First-principles data

[PBEsol] VIr2Co (Pmmn): volume = 12.7 Å³ per atom
[r2SCAN] SrIr2O6 (P-31m), under uniaxial strain of +0.75% in the [0001] direction: magnetic moment = 0.23 μB per atom